Relaxed structures from a DFT study of a recoiling F atom in AlF3; α-AlF3 structure, bonded to 2 Al, 176-atom cell at 0 K, 54° from pointing at a bonded neighbour, on a line that passes 0.8 Å from the F atom 4.1 Å ahead

They can include metastable forms, forms that only their symmetry keeps from distorting, and reference structures, such as a clean host or a free molecule. Many lattices were held, and may come from another functional. Learned potentials proposed many of the starting structures, and made any amorphous part.

A supercell after a recoil (44 Al and 132 F atoms), relaxed in r2SCAN:
176
Lattice="-7.2661 9.7886 4.1584 -4.8441 -11.1869 4.1584 2.422 4.1951 12.4751" pbc="T T T"
F -1.017 -1.116 1.059
Al -2.408 -1.426 2.151
F -4.435 4.211 3.121
F -3.847 -6.678 3.188
F -1.416 -2.507 3.181
F -3.819 -1.737 3.244
F -1.947 -0.019 3.183
F -3.84 1.722 3.173
F -1.408 2.478 3.169
Al -2.41 1.379 4.201
Al -4.87 5.584 4.206
Al -4.84 -2.797 4.253
F -3.421 5.175 5.128
F -0.98 1.076 5.246
F -5.314 -9.854 5.255
F -5.799 -7.335 5.259
F -2.884 -5.621 5.314
F -5.82 -3.882 5.306
F -3.428 -3.126 5.33
F -5.301 -1.395 5.282
F -0.445 -1.4 5.27
F -3.412 0.311 5.254
F -5.83 1.105 5.291
F -7.737 2.801 5.276
F -2.82 2.771 5.253
F -5.849 4.488 5.255
F -8.256 5.284 5.266
F -5.246 6.952 5.306
Al -4.835 -8.489 6.232
Al -7.268 -4.178 6.327
Al -2.408 -4.203 6.32
Al -4.841 0.004 6.305
Al 0.002 0.008 6.298
Al -7.271 4.197 6.313
Al -2.475 4.191 6.281
Al -4.819 8.381 6.339
F -2.236 5.686 7.12
F -4.296 -7.092 7.258
F -8.674 -1.067 7.348
F -3.849 -1.096 7.333
F -1.444 -0.312 7.34
F -9.193 1.421 7.331
F 0.406 1.43 7.317
F -3.912 3.832 7.294
F -8.698 -4.488 7.355
F -3.858 -4.53 7.43
F -6.809 -2.78 7.352
F -1.98 -2.812 7.372
F -6.254 -0.322 7.38
F -4.395 1.376 7.361
F -6.31 3.079 7.354
F -1.445 3.198 7.365
F -8.708 3.911 7.367
F -6.807 5.583 7.351
F -3.804 7.413 7.403
F -6.274 8.08 7.359
F -6.216 -5.179 7.487
Al -4.769 -5.806 8.258
Al -7.269 -1.394 8.398
Al -2.424 -1.389 8.377
Al -9.678 2.791 8.384
Al -4.86 2.783 8.386
Al -0.026 2.802 8.411
Al -7.252 6.988 8.387
F -3.47 5.827 9.305
F -5.805 -6.624 9.414
F -8.242 -2.478 9.422
F -3.483 -2.515 9.386
F -10.697 -1.773 9.407
F -5.8 -1.801 9.433
F -1.018 -1.712 9.439
F -10.658 1.645 9.372
F -1.018 1.636 9.383
F -5.827 1.694 9.445
F 1.44 2.431 9.381
F -8.245 2.486 9.433
F -3.411 2.479 9.418
F -5.322 4.159 9.436
F -8.265 5.905 9.43
F -5.852 6.657 9.437
F -5.817 10.125 9.438
F -3.487 -5.843 9.467
F -7.672 -0.016 9.467
F -2.921 -0.032 9.456
F -0.455 4.043 9.589
F -1.557 6.913 10.232
Al -4.822 5.572 10.438
Al -7.26 1.407 10.488
Al -2.426 1.397 10.469
Al -4.743 -2.558 10.634
F -3.762 -3.784 11.412
F 1.046 4.574 11.438
F -3.867 -7.28 11.54
F -6.172 -3.1 11.467
F -1.396 -3.09 11.523
F -9.251 -1.341 11.472
F -11.129 0.28 11.494
F -6.256 0.331 11.54
F -1.458 0.28 11.505
F -8.715 1.121 11.499
F 0.969 1.079 11.481
F -3.869 1.174 11.542
F -6.815 2.797 11.538
F -1.959 2.751 11.53
F -8.701 4.502 11.517
F -3.809 4.508 11.482
F -6.255 5.261 11.511
F -4.393 6.992 11.452
F -6.288 8.713 11.497
F -3.866 9.478 11.461
F -4.265 -1.235 11.584
F -1.295 5.149 11.648
Al -9.687 0.018 12.544
Al -0.002 0 12.538
Al 2.404 4.171 12.482
Al -4.835 8.379 12.503
Al -2.388 -4.171 12.573
Al -4.827 0.125 12.631
Al -7.256 4.207 12.563
Al -2.402 4.164 12.562
F -5.402 -5.075 12.69
Al -7.097 -4.255 12.662
F -7.694 -2.641 13.45
F -5.841 7.298 13.548
F -3.416 8.05 13.541
F -3.303 -5.225 13.65
F -2.877 -2.734 13.558
F -0.98 -1.087 13.591
F -5.779 -1.028 13.61
F -8.25 -0.221 13.585
F -0.461 1.374 13.594
F -10.171 1.452 13.569
F -5.342 1.465 13.645
F -8.292 3.144 13.596
F -3.438 3.105 13.593
F -5.845 3.919 13.63
F -7.725 5.61 13.582
F -2.88 5.573 13.595
F -0.984 7.301 13.552
F -5.274 9.761 13.571
F -3.382 -0.205 13.651
F -1.033 3.831 13.676
Al -4.96 -5.486 14.497
Al -7.265 -1.359 14.601
Al -2.408 -1.369 14.642
Al -7.248 7 14.618
Al -2.422 6.983 14.591
Al -4.853 11.172 14.599
Al -9.707 2.813 14.662
Al -4.843 2.843 14.674
F -4.356 -4.14 15.627
F -6.844 0.077 15.623
F -6.801 8.399 15.648
F -4.394 12.57 15.617
F -3.828 -1.671 15.691
F -1.941 0.001 15.708
F -8.714 1.745 15.685
F -3.852 1.722 15.69
F -6.276 2.541 15.715
F -9.249 4.228 15.662
F -4.357 4.22 15.688
F -6.259 5.908 15.651
F -3.847 6.69 15.667
F -3.876 10.106 15.666
F -6.265 -2.294 15.76
Al -4.827 -2.796 16.69
Al -7.272 1.418 16.715
Al -4.836 5.616 16.713
F -8.242 0.3 17.735
F -5.826 1.071 17.739
F -5.81 4.503 17.739
F -8.197 5.324 17.74
F -5.194 -1.434 17.844
F -7.711 2.803 17.767
Al -7.248 4.212 18.786
F -8.647 3.892 19.846

A supercell after a recoil (44 Al and 132 F atoms), relaxed in r2SCAN:
176
Lattice="-7.2661 9.7886 4.1584 -4.8441 -11.1869 4.1584 2.422 4.1951 12.4751" pbc="T T T"
F -0.984 -1.132 1.094
Al -2.415 -1.428 2.145
F -4.533 4.24 3.036
F -3.85 -6.676 3.197
F -1.439 -2.499 3.204
F -3.844 -1.727 3.211
F -1.97 -0.014 3.158
F -3.857 1.742 3.198
F -1.415 2.471 3.171
Al -4.843 -2.798 4.243
Al -2.415 1.365 4.2
Al -4.877 5.582 4.182
Al -7.247 9.744 4.215
F -3.395 5.02 4.92
F -3.42 0.289 5.247
F -0.969 1.039 5.214
F -5.283 -9.856 5.277
F -5.788 -7.297 5.318
F -2.879 -5.613 5.311
F -5.822 -3.884 5.299
F -3.424 -3.118 5.317
F -5.312 -1.403 5.27
F -0.415 -1.408 5.282
F -5.839 1.101 5.284
F -2.762 2.718 5.285
F -7.744 2.803 5.268
F -5.854 4.495 5.251
F -8.263 5.287 5.259
F -5.148 6.922 5.351
Al -2.504 4.204 6.248
Al -4.828 -8.476 6.263
Al -7.272 -4.173 6.323
Al -2.402 -4.194 6.314
Al -4.853 -0.01 6.296
Al 0.005 0.019 6.302
Al -7.277 4.196 6.306
Al -4.801 8.395 6.362
F -2.771 5.746 6.967
F -3.946 3.728 7.219
F -4.298 -7.085 7.297
F -8.724 -4.477 7.32
F -3.861 -1.11 7.33
F -6.285 -0.325 7.35
F -1.45 -0.306 7.334
F -9.218 1.412 7.334
F 0.362 1.459 7.317
F -6.821 5.587 7.338
F -6.306 8.095 7.321
F -3.857 -4.519 7.426
F -6.823 -2.779 7.354
F -1.978 -2.805 7.366
F -8.698 -1.071 7.364
F -4.416 1.332 7.376
F -6.337 3.071 7.359
F -1.465 3.285 7.388
F -8.718 3.904 7.357
F -6.214 -5.171 7.471
F -3.846 7.582 7.552
Al -4.771 -5.78 8.275
Al -7.274 -1.387 8.399
Al -2.427 -1.383 8.369
Al -9.68 2.792 8.386
Al -4.869 2.765 8.368
Al -0.036 2.869 8.397
Al -7.243 6.993 8.379
F -5.817 -6.557 9.448
F -8.214 -2.472 9.449
F -3.476 -2.513 9.383
F -10.656 -1.787 9.391
F -5.776 -1.759 9.398
F -1.029 -1.705 9.441
F -2.909 -0.015 9.447
F -10.659 1.656 9.391
F -1.023 1.721 9.394
F -8.248 2.487 9.435
F -3.42 2.478 9.406
F 1.42 2.463 9.388
F -5.258 4.193 9.382
F -8.249 5.911 9.431
F -3.304 5.867 9.406
F -5.802 6.658 9.386
F -3.464 -5.836 9.459
F -7.671 -0.004 9.464
F -5.831 1.71 9.452
F -5.802 10.138 9.459
F -0.425 4.175 9.556
Al -4.775 5.591 10.405
Al -7.258 1.415 10.495
Al -2.43 1.42 10.462
Al 0.01 5.638 10.519
Al -4.747 -2.525 10.622
F -3.774 -3.721 11.447
F -6.208 -2.992 11.433
F -9.271 -1.282 11.435
F -4.408 6.995 11.449
F -3.836 -7.295 11.519
F -2.001 -5.549 11.516
F -1.394 -3.089 11.534
F -11.125 0.303 11.524
F -6.248 0.336 11.538
F -1.458 0.307 11.498
F -8.695 1.143 11.526
F 0.954 1.095 11.471
F -6.801 2.808 11.532
F -1.949 2.799 11.502
F -8.693 4.508 11.511
F -3.829 4.501 11.492
F 1.024 4.512 11.513
F -6.242 5.264 11.467
F -6.29 8.736 11.511
F -3.844 9.471 11.471
F -4.242 -1.197 11.56
F -3.858 1.203 11.553
F -1.38 5.274 11.619
F -5.59 -5.276 11.943
Al -7.013 -4.336 12.48
Al -0.007 0.005 12.53
Al -7.235 4.227 12.543
Al -4.838 8.386 12.499
Al -2.419 -4.156 12.569
Al -9.668 0.025 12.561
Al -4.82 0.131 12.629
Al -2.413 4.177 12.554
F -3.422 8.017 13.504
F -3.423 -5.204 13.604
F -7.568 -2.78 13.571
F -2.88 -2.736 13.583
F -0.989 -1.077 13.585
F -5.754 -1.029 13.613
F -8.22 -0.297 13.569
F -0.463 1.382 13.586
F -10.13 1.451 13.58
F -5.343 1.473 13.633
F -3.416 3.098 13.595
F -8.269 3.172 13.6
F -1 3.845 13.616
F -5.822 3.934 13.615
F -7.714 5.625 13.565
F -2.889 5.553 13.608
F -5.847 7.316 13.553
F -0.976 7.285 13.588
F -5.263 9.772 13.575
F -3.377 -0.2 13.658
F -5.863 -4.316 13.969
Al -7.228 -1.418 14.605
Al -2.411 -1.369 14.648
Al -7.254 7.005 14.616
Al -2.443 6.973 14.586
Al -4.866 11.189 14.592
Al -9.686 2.829 14.654
Al -4.839 2.843 14.664
F -6.823 0.025 15.645
F -6.271 5.906 15.647
F -6.809 8.407 15.644
F -4.4 12.583 15.617
F -6.232 -2.415 15.734
F -3.826 -1.692 15.703
F -1.937 -0.002 15.71
F -8.688 1.743 15.665
F -3.856 1.711 15.677
F -6.272 2.527 15.699
F -4.365 4.212 15.691
F -3.872 6.678 15.655
F -3.905 10.151 15.696
F -4.275 -4.207 15.781
Al -4.811 -2.803 16.736
Al -7.263 1.401 16.702
Al -4.848 5.612 16.712
F -8.253 0.311 17.732
F -5.817 1.081 17.728
F -5.835 4.511 17.739
F -5.218 -1.425 17.832
F -7.708 2.795 17.759
F -8.256 5.296 17.759
Al -7.266 4.2 18.787
F -8.683 3.881 19.837
